Calculated properties

compound; symmetry; case; method; remark; result
VRu2; Immm; (100) plane strained biaxially by +1.6%; rev-vdW-DF2; -; "density of states within about 0.2 eV of the Fermi energy 1.392 states/eV per atom; mean Fermi velocity ⟨vF⟩ 3.252 10⁵ m/s"
Hf2NbAg; P4/mmm; -; DFT-PBEsol; -; "(ρλ)_avg over directions 9.198 10⁻¹⁶ Ω m²; ab-plane ρ × λ 8.024 10⁻¹⁶ Ω m²; (ρλ)_c 13.01 10⁻¹⁶ Ω m²; Poisson's ratio (Voigt–Reuss–Hill average) 0.371"
CaVNiAs2; I-4m2; -; PBEsol+SOC; -; "density of states within about 0.2 eV of the Fermi energy 0.545 states/eV per atom; maximum spin magnetic moment on a single atom 1.008 Bohr magnetons; largest single-atom μ_orb (magnitude) 0.011 Bohr magnetons"
Ba2CuS3; Immm; -; DFT-PBEsol; -; density of states within about 0.2 eV of the Fermi energy 0.111 states/eV per atom
Cd3Mg2S5; I-4m2; -; DFT (r2SCAN); -; "wavenumber of the lowest-lying optical phonon at the Brillouin zone centre (negative if imaginary) 45.33 cm-1; κl,avg (300 K) 8.930 W/(m K); 300 K lattice thermal conductivity (LTC) transverse to the c axis 10.30 W/(m K); Tr(κL)/3 at 300 K with zero isotopic mass variance 9.197 W/(m K)"
CrRh3; Pm-3m; -; rSCAN; -; average volume per atom 13.6 Å³/atom
LaP2O4I; P4/mmm; -; hybrid DFT (HSE06); -; density of states within about 0.2 eV of the Fermi energy 0.213 states/eV per atom
Cd2Sn2NAs3; C2; -; PET-OMat-S+D3(BJ) (machine-learned potential); -; average volume per atom 24.4 Å³/atom
NbRuMo2; Imm2; -; hybrid DFT (HSE06); -; calculated VBM–CBM gap 0.00 eV
Cd2Zn3O5; Cm; uniaxial [100] strain of -1.2%; PET-MAD-S 1.6 (machine-learned potential); -; wavenumber of the lowest-lying optical phonon at the Brillouin zone centre (negative if imaginary) 56.12 cm-1
RbLuTe2; R-3m; -; hybrid DFT (HSE06); -; calculated VBM–CBM gap 2.09 eV
GeSe; Cmcm; lattice fixed to that of GeTe; vdW-DF-C09; doubtful: it relaxed to a cell whose proportions differ from the given one's by over 8%; "density of states within about 0.2 eV of the Fermi energy 0.169 states/eV per atom; mean Fermi velocity ⟨vF⟩ 4.242 10⁵ m/s"